Simulation summary

compound	space group	case	theory	remark	substitutional energy [eV]
V3Mo2Pd	P4/mmm	Ti substituting for V (next to 4 Mo, 4 Pd and 6 V), 1 in 12	DFT-HSE06	doubtful: it includes the strain energy of another functional's geometry	-0.78
tetragonal AlZr6Mg	P4/mmm	manganese substituting for magnesium, 1 in 4	BLYP	doubtful: it includes the strain energy of another functional's geometry	0.54
tetragonal Ga4Nb2Ti	I4/mmm	tungsten substituting for titanium, 1 in 4	DFT-r2SCAN	-	2.68
tetragonal Zn3Be2SSe4	I-4m2	arsenic substituting for sulfur, 1 in 5	r2SCAN+D3(BJ)-ATM	doubtful: it includes the strain energy of another functional's geometry	2.80
orthorhombic Al6Mn	-	arsenic substituting for manganese, 1 in 4	DFT-HSE06	-	0.89
zinc metasilicate ilmenite	-	germanium substituting for zinc, 1 in 8	DFT-HSE06	-	2.80
rhombohedral InIr3B	R-3m	magnesium substituting for indium, 1 in 7	DFT-PBEsol	-	-0.97
Ti2Sn	P63/mmc	Be substituting for Sn, 1 in 12	DFT-r2SCAN	doubtful	1.15
wurtzite MgSe	P63mc	I substituting for Se, 1 in 36	vdW-DF-C09	doubtful: it includes the strain energy of another functional's geometry	1.71
tetragonal ordered Ge0.9Si0.1	I-4	tin substituting for silicon, 1 in 4	DFT-r2SCAN	-	0.28
orthorhombic Ru5Nb2Ta	Pbam	titanium substituting for tantalum, 1 in 4	MACE-MPA-0 (machine-learned potential)	-	-0.44
hexagonal Zn2CuPdBa4	P-6m2	gallium substituting for zinc (next to 3 Pd), 1 in 8	vdW-DF3-opt1	doubtful: it includes the strain energy of another functional's geometry	-0.35
RuAl6	Cmcm	In substituting for Al (site 3 of 3), 1 in 24	PET-OMAD-S (machine-learned potential)	-	0.71
monoclinic NiCo4Fe3B4	Cm	ruthenium substituting for iron (next to 4 B, 5 Co, 3 Fe and 3 Ni), 1 in 9	DFT (LDA)	doubtful: it includes the strain energy of another functional's geometry	0.87
cubic AgAuTiMg	F-43m	nickel substituting for silver, 1 in 8	DFT-r2SCAN	-	-0.24
trigonal Hf3STe5	P3m1	antimony substituting for tellurium (site 5 of 5), 1 in 20	DFT-r2SCAN	doubtful: it includes the strain energy of another functional's geometry	1.65
cubic Au7Ni	Fm-3m	platinum substituting for gold (next to 10 Au and 2 Ni), 1 in 28	DFT-PBEsol	-	0.02
tetragonal HfCs2BrI5	I4mm	strontium substituting for cesium, 1 in 8	DFT-r2SCAN	-	0.88
orthorhombic ZrGe2Si3N8	Imm2	arsenic substituting for nitrogen (next to 1 Ge and 3 Si), 1 in 16	r2SCAN+rVV10	doubtful: it includes the strain energy of another functional's geometry	3.95
rhombohedral GaSc3O6	R-3	cadmium substituting for scandium, 1 in 12	DFT-PBEsol	-	8.17
2H delafossite CuYO2	-	lithium substituting for copper, 1 in 8	DFT-r2SCAN	-	-1.97
AlB2P3	P63mc	Ga substituting for B (site 2 of 2), 1 in 16	DFT-HSE06	-	0.37
L12 FePt3	Pm-3m	Rh substituting for Fe, 1 in 8	AM05	not the ground state; doubtful: it includes the strain energy of another functional's geometry	0.45
tetragonal GaCuMg4	I422	silver substituting for magnesium, 1 in 16	SevenNet-l3i5 (machine-learned potential)	-	-0.09
TiTa6Nb2	P-3m1	Hf substituting for Nb, 1 in 8	MS-B86bl	doubtful: it includes the strain energy of another functional's geometry	0.40
rhombohedral In2Pd7Sr3	R-3m	sodium substituting for strontium (20-fold site), 1 in 12	rMS-RPBEl	doubtful: it includes the strain energy of another functional's geometry	0.76
Heusler MgNi2In	Fm-3m	Sn substituting for Mg, 1 in 8	DFT (LDA)	doubtful: it includes the strain energy of another functional's geometry	0.31
MgCdZn2Se4	Pmm2	Be substituting for Mg, 1 in 4	DFT (LDA)	doubtful: it includes the strain energy of another functional's geometry	1.03
Sr2Pt3AuGa4	C222	Si substituting for Ga (site 2 of 3), 1 in 12	r2SCAN+SOC	doubtful: it includes the strain energy of another functional's geometry	-0.05
Ga2PAs	Pm	S substituting for P (site 1 of 4), 1 in 8	PET-OMat-S (machine-learned potential)	-	0.00
Sr2Pd3GaGe4	C222	Ca substituting for Sr, 1 in 6	PET-OMAD-S (machine-learned potential)	-	0.08
2H-tungsten diselenide	-	chromium substituting for tungsten, 1 in 8	rVV10	-	0.34